Within r²SCAN, Fr2PdF4 (P4/mmm) is found to have a m*_h,∥c of 1.0 m_e.
KCe2Br6 (C2/m, no. 12) was studied in r2SCAN+U, where its m_h* (6° from a) equals 43 m_e.